Calculated properties

We ran DFT (r2SCAN) on tetragonal La2Zn5Al3 in P-4m2, No. 115 and found that its spectral width of the hyperbolic regime is 0.00 eV and its mean imaginary part of the interband dielectric function from 800 to 2500 nm is 31.

When orthorhombic VWCoIr in Pmmm, No. 47 is calculated with DFT (r2SCAN), the volume dependence of the magnetic moment, ∂ln m/∂ln V is 4.94 and the incompressibility K is 271 GPa.

We ran DFT (r2SCAN) on SrAl12 in I4/mmm and found that its spectral width of the hyperbolic regime is 0.00 eV and its mean imaginary part of the interband dielectric function from 800 to 2500 nm is 96.

We ran DFT (r2SCAN) on orthorhombic CuMnNp2O8 in Cmmm, No. 65 and found that its formation energy per atom is -2.49 eV atom⁻¹.

We ran r2SCAN+U on monoclinic Co3OF5 in P21, No. 4 and found that its net magnetic moment μ is 0.00 μB per atom.

When trigonal NiZrTeO6 in P-31c, No. 163 is calculated with r2SCAN+U shifted to the HSE06 gap, the direct absorption edge (α = 1 μm⁻¹) is 4.62 eV, the calculated absorption onset energy minus bandgap is 0.32 eV, the direct absorption edge (α = 10 μm⁻¹) is 5.15 eV, the direct optical absorption coefficient α at λ = 589 nm is 0.00 per μm and the ideal solar cell efficiency for a 0.5 μm thick absorber with direct absorption only is 0.0 %.

We ran r2SCAN+rVV10 on monoclinic Rb2PrTmS4 in P2/m, No. 10 and found that its effective mass of electrons is 0.57 mₑ.

We ran DFT (r2SCAN) on monoclinic CsLiSeO3·2H2O in Cm, No. 8 and found that its NN H–O separation is 0.99 angstrom, its NN Se–O separation is 1.70 angstrom, its NN Li–O separation is 1.92 angstrom and its NN Cs–O separation is 3.11 angstrom.

When rhombohedral Mg2Zn15Ga2 in R-3m, No. 166 is calculated with DFT (r2SCAN), the real part of the relative permittivity at 633 nm is -32 and the Im(ε) at 633 nm is 41.

We ran hybrid DFT (HSE06) on Li5PaSe5 in C2/m and found that its calculated minimum vertical gap between the valence and conduction bands is 2.46 eV, its calculated E_g (with SOC) is 2.21 eV and its calculated min. direct gap (incl. SOC) is 2.21 eV.

We ran DFT (r2SCAN) on Sr3MgIn3 in C2/m and found that its formation energy per atom is -0.48 eV atom⁻¹.

We ran r2SCAN shifted to the HSE06 gap on monoclinic FeGa2Se2S2 in C2, No. 5 and found that its refractive index at 589 nm in a direction 12° from the b axis is 2.39, its n (λ = 589 nm, E at 64° to a) is 2.42 and its refractive index at 589 nm at 20° to the c axis is 2.43.

We ran r2SCAN+rVV10 on tetragonal K10O3Br4 in I4/mmm, No. 139 and found that its formation energy per atom is -1.58 eV atom⁻¹.

We ran r2SCAN+U on orthorhombic NiFeTa4O12 in Cmmm, No. 65 and found that its ΔE_hull is 1 meV/atom, its density ρ is 8.28 g cm⁻³ and its SOC-corrected formation energy is -2.827 eV atom⁻¹.

When triclinic Fe4Pd7Pt in P-1, No. 2 is calculated with DFT (r2SCAN), the intraband plasma frequency is 4.82 eV, the rms Fermi velocity ⟨v_F²⟩^(1/2) is 4.34 ×10⁵ m/s, the figure of merit ρ_0λ is 12.7 ×10⁻¹⁶ Ω m², the minimum plasma frequency is 4.28 eV, the Drude plasma energy (maximum over directions) is 5.16 eV and the ρ_0λ along the best axis is 10.8 ×10⁻¹⁶ Ω m².

When tetragonal Fe2Co4Ge2C in I4/mmm, No. 139 is calculated with DFT (r2SCAN), the calculated energy band gap is 0.00 eV.

We ran DFT (r2SCAN) on cubic Cs4RbCd3F12 in Im-3m, No. 229 and found that its mean Cs Bader volume is 34.4 Å3, its mean Rb Bader volume is 21.4 Å3, its mean Cd Bader volume is 13.8 Å3 and its mean F Bader volume is 15.8 Å3.

We ran DFT (r2SCAN) on orthorhombic AlVO4 (aluminium orthovanadate) in Pnc2, No. 30 and found that its effective mass of electrons is 10.00 mₑ.

We ran r2SCAN+U on trigonal KNaPuCl6 in P-31c, No. 163 and found that its spin splitting between the valence band edges is 0.41 eV and its opposite-spin CBM relative to the overall CBM is 1.06 eV.

We ran r2SCAN+rVV10 on Sr2CaInN in P4/mmm and found that its NN Ca–N separation is 2.42 angstrom, its NN Sr–N separation is 2.65 angstrom and its NN Sr–In separation is 3.59 angstrom.

We ran r2SCAN+rVV10 on monoclinic Ba3Au4As4 in C2/m, No. 12 and found that its real part of the relative permittivity at 633 nm is 4.8 and its Im(ε) at 633 nm is 16.

When orthorhombic RbInO in Cmcm, No. 63 is calculated with DFT (r2SCAN), the atomic volume is 22.2 Å^3/atom.

We ran DFT (r2SCAN) on MnAuS2 in R-3m and found that its magnetization is 0.58 T and its spin polarization of the density of states at the Fermi level is 100 %.

We ran r2SCAN+rVV10 on monoclinic InTe2Se in P21/m, No. 11 and found that its average Bader charge of In is 0.98 e, its average Bader charge of Te is -0.09 e and its average Bader charge of Se is -0.81 e.

We ran DFT (r2SCAN) on tetragonal Ca2Rh3IrSi4 in P-4m2, No. 115 and found that its elastic modulus c11 is 208 GPa, its elastic modulus c12 is 124 GPa, its elastic modulus c13 is 117 GPa, its elastic modulus c33 is 184 GPa, its elastic modulus c44 is 48.4 GPa and its elastic modulus c66 is 70.9 GPa.

We ran DFT (r2SCAN) on tetragonal Ru2FeSi in P4/mmm, No. 123 and found that its C_abs/V of a small sphere in water (400–700 nm) is 10 μm²/μm³ and its C_abs/V of a small sphere in water (700–1350 nm) is 5.1 μm²/μm³.

When monoclinic TlBiGeS3 in P21/m, No. 11 is calculated with r2SCAN+rVV10, the c-axis electron effective mass is 0.25 mₑ, the electron effective mass along b is 0.27 mₑ and the electron effective mass perpendicular to the bc plane is 0.92 mₑ.

We ran DFT (r2SCAN) on monoclinic Y2Fe2C3 in C2/m, No. 12 and found that its mean Y Bader volume is 14.4 Å3, its mean Fe Bader volume is 11.3 Å3 and its mean C Bader volume is 13.6 Å3.

We ran r2SCAN+rVV10 on monoclinic NaAg2OsBr8 in P2/m, No. 10 and found that its average Bader charge of Na is 0.87 e, its average Bader charge of Ag is 0.56 e, its average Bader charge of Os is 1.16 e and its average Bader charge of Br is -0.39 e.

When cubic SrPd3S4 in Pm-3n, No. 223 is calculated with DFT (r2SCAN), the electric field gradient V_zz at Sr is 0.00 ×10²¹ V/m², the electric field gradient V_zz at S is -18.0 ×10²¹ V/m², the S-site field-gradient asymmetry parameter is 0.00, the abs(C_Q) for S is 30.2 MHz and the maximum sulfur nuclear quadrupole resonance (NQR) frequency is 15.1 MHz.

We ran DFT (r2SCAN) on rhombohedral MnPt4Al3 in R-3m, No. 166 and found that its volume dependence of the magnetic moment, ∂ln m/∂ln V is 0.39 and its incompressibility K is 179 GPa.

When triclinic Fe2Ti3Sn(PO4)6 in P1, No. 1 is calculated with r2SCAN+U, the size of the spin moment per iron atom with spin-orbit interaction included is 3.51 μB and the spin contribution to the total magnetic moment with SOC is 6.00 μB per formula unit.